| Crystal | Symmetry | System | Functional | Result |
|---|---|---|---|---|
| Ti2Ta | - | (10-11) film, about 9 Å thick, with Sc for the outermost Ti | DFT (PBEsol) | average nearest-neighbor distance ⟨dNN⟩ 2.692 Å; vertical distance between the top and bottom atoms 8.247 Å; shortest interatomic distance between a substituted site and the remainder of the film 2.787 Å |
| SrPd4Si2 | P42/mnm | (001) surface, 3.8 Å film | r2SCAN meta-GGA | average nearest-neighbor distance ⟨dNN⟩ 2.428 Å; geometric slab thickness excluding atomic radii 2.743 Å; minimum interatomic distance 2.301 Å |
| HfPdCuSi2 | I-4m2 | (100) surface, 3.8 Å film | r2SCAN meta-GGA | average nearest-neighbor distance ⟨dNN⟩ 2.408 Å; geometric slab thickness excluding atomic radii 2.256 Å; minimum interatomic distance 2.325 Å |
| Nb₃Al₈ | C2/m | (100) surface, 4.6 Å thick film | r2SCAN meta-GGA | average nearest-neighbor distance ⟨dNN⟩ 2.660 Å; geometric slab thickness excluding atomic radii 3.620 Å; minimum interatomic distance 2.586 Å |
| SnCdSe₂ | P4/mmm | (110) surface, 11.6 Å thick film | DFT (PBEsol) | average nearest-neighbor distance ⟨dNN⟩ 2.773 Å; geometric slab thickness excluding atomic radii 8.675 Å; minimum interatomic distance 2.747 Å |
| TiNbC | R3m | (11-20) surface, 6.2 Å thick film | r2SCAN meta-GGA | average nearest-neighbor distance ⟨dNN⟩ 2.082 Å; geometric slab thickness excluding atomic radii 4.620 Å; minimum interatomic distance 2.025 Å |
| V₂WB₆ | P6/mmm | (10-10) surface, 18.1 Å thick film | r2SCAN meta-GGA | average nearest-neighbor distance ⟨dNN⟩ 1.910 Å; geometric slab thickness excluding atomic radii 16.72 Å; minimum interatomic distance 1.703 Å |
| YZr2N3 | I4/mmm | (001) surface, 20.9 Å film | r2SCAN meta-GGA | average nearest-neighbor distance ⟨dNN⟩ 2.247 Å; geometric slab thickness excluding atomic radii 18.76 Å; minimum interatomic distance 2.125 Å |
| La8AgGa2 | C2/m | (100) surface, 18.1 Å film | r2SCAN meta-GGA | average nearest-neighbor distance ⟨dNN⟩ 3.148 Å; geometric slab thickness excluding atomic radii 16.09 Å; minimum interatomic distance 3.035 Å |
| Ba9Ga4 | I4/m | (101) surface, 10.4 Å film | r2SCAN meta-GGA | average nearest-neighbor distance ⟨dNN⟩ 3.408 Å; geometric slab thickness excluding atomic radii 9.113 Å; minimum interatomic distance 3.305 Å |
| BaFe₂Se₄ | I4/m | (100) surface, 11.5 Å thick film | r2SCAN meta-GGA | average nearest-neighbor distance ⟨dNN⟩ 2.477 Å; geometric slab thickness excluding atomic radii 11.71 Å; minimum interatomic distance 2.309 Å |
| indium(III) telluride (In₂Te₃) | R-3c | (10-11) surface, 9.2 Å thick film | r2SCAN meta-GGA | average nearest-neighbor distance ⟨dNN⟩ 2.867 Å; geometric slab thickness excluding atomic radii 7.401 Å; minimum interatomic distance 2.842 Å |
| TaNb₁₀ | C2/m | (001) surface, 14.1 Å thick film | r2SCAN meta-GGA | average nearest-neighbor distance ⟨dNN⟩ 2.758 Å; geometric slab thickness excluding atomic radii 13.11 Å; minimum interatomic distance 2.667 Å |
| Pd₆AuSb₂ | C2/m | (010) surface, 8.3 Å thick film | r2SCAN meta-GGA | average nearest-neighbor distance ⟨dNN⟩ 2.688 Å; geometric slab thickness excluding atomic radii 6.300 Å; minimum interatomic distance 2.645 Å |
| KPtF6 | R-3m | (11-20) surface, 3.8 Å film | r2SCAN meta-GGA | average nearest-neighbor distance ⟨dNN⟩ 1.997 Å; geometric slab thickness excluding atomic radii 2.616 Å; minimum interatomic distance 1.894 Å |
| AgCdAlTe₃ | Cm | (010) surface, 8.9 Å thick film | HSE06 hybrid DFT | average nearest-neighbor distance ⟨dNN⟩ 2.648 Å; geometric slab thickness excluding atomic radii 7.480 Å; minimum interatomic distance 2.539 Å |
| ZrCoPt₂ | - | (100)-cut slab, ~8 Å thick ({110} of the parent tetragonal lattice), outermost Co replaced by Fe | DFT (PBEsol) | average nearest-neighbor distance ⟨dNN⟩ 2.665 Å; vertical distance between the top and bottom atoms 6.092 Å; shortest interatomic distance between a substituted site and the remainder of the film 2.694 Å |
| Mg₃Pb₄Se₇ | C2/m | (110) surface, 8.0 Å thick film | HSE06 hybrid DFT | average nearest-neighbor distance ⟨dNN⟩ 2.646 Å; geometric slab thickness excluding atomic radii 8.364 Å; minimum interatomic distance 2.518 Å |
| SrAu6Ge | R-3m | (11-20) surface, 17.1 Å film | r2SCAN meta-GGA | average nearest-neighbor distance ⟨dNN⟩ 2.636 Å; geometric slab thickness excluding atomic radii 16.13 Å; minimum interatomic distance 2.449 Å |
| MgZrN2 | I41/amd | (110) surface, 7.9 Å film | HSE06 hybrid DFT | average nearest-neighbor distance ⟨dNN⟩ 2.113 Å; geometric slab thickness excluding atomic radii 6.159 Å; minimum interatomic distance 2.075 Å |
| KRhTe₂ | P-3m1 | (10-10) surface, 7.1 Å thick film | r2SCAN meta-GGA | average nearest-neighbor distance ⟨dNN⟩ 2.821 Å; geometric slab thickness excluding atomic radii 5.609 Å; minimum interatomic distance 2.598 Å |
| ScBiO₃ | Pnma | (100) surface, 5.8 Å thick film | HSE06 hybrid DFT | average nearest-neighbor distance ⟨dNN⟩ 2.049 Å; geometric slab thickness excluding atomic radii 4.735 Å; minimum interatomic distance 2.002 Å |
| MgLaCu2 | - | (10-10) film, about 8 Å thick, with Au for the outermost Cu | DFT (PBEsol) | average nearest-neighbor distance ⟨dNN⟩ 2.754 Å; vertical distance between the top and bottom atoms 6.466 Å; shortest interatomic distance between a substituted site and the remainder of the film 2.664 Å |
| AgAuTe | C2/m | (001) surface, 22.2 Å thick film | DFT (PBEsol) | average nearest-neighbor distance ⟨dNN⟩ 2.676 Å; geometric slab thickness excluding atomic radii 20.65 Å; minimum interatomic distance 2.632 Å |
| In₃B₂PAs₄ | Imm2 | (100) surface, 3.8 Å thick film | r2SCAN meta-GGA | average nearest-neighbor distance ⟨dNN⟩ 2.222 Å; geometric slab thickness excluding atomic radii 5.008 Å; minimum interatomic distance 1.863 Å |
| CsAuSe₂S | C2/c | (001) surface, 7.0 Å thick film | HSE06 hybrid DFT | average nearest-neighbor distance ⟨dNN⟩ 2.537 Å; geometric slab thickness excluding atomic radii 6.273 Å; minimum interatomic distance 2.222 Å |
| MgScCu₂Ga₂ | P-3m1 | (11-20) surface, 4.2 Å thick film | r2SCAN meta-GGA | average nearest-neighbor distance ⟨dNN⟩ 2.578 Å; geometric slab thickness excluding atomic radii 2.636 Å; minimum interatomic distance 2.489 Å |
| Mg₄La₅Al | P4/mmm | (110) surface, 10.9 Å thick film | r2SCAN meta-GGA | average nearest-neighbor distance ⟨dNN⟩ 3.304 Å; geometric slab thickness excluding atomic radii 8.483 Å; minimum interatomic distance 3.101 Å |
| BiAlTe₃ | P2₁/m | (110) surface, 11.1 Å thick film | HSE06 hybrid DFT | average nearest-neighbor distance ⟨dNN⟩ 2.700 Å; geometric slab thickness excluding atomic radii 10.81 Å; minimum interatomic distance 2.507 Å |
| CoNiCu | P4/nmm | (100) surface, 6.2 Å thick film | DFT (PBEsol) | average nearest-neighbor distance ⟨dNN⟩ 2.388 Å; geometric slab thickness excluding atomic radii 4.904 Å; minimum interatomic distance 2.334 Å |
| Sr₄Sb₂N | I4/mmm | (100) surface, 7.5 Å thick film | r2SCAN meta-GGA | average nearest-neighbor distance ⟨dNN⟩ 2.828 Å; geometric slab thickness excluding atomic radii 5.295 Å; minimum interatomic distance 2.505 Å |
| VO2 | - | (110) film, about 13 Å thick, with Se for the outermost O | DFT (PBEsol) | average nearest-neighbor distance ⟨dNN⟩ 1.915 Å; vertical distance between the top and bottom atoms 14.02 Å; shortest interatomic distance between a substituted site and the remainder of the film 2.453 Å |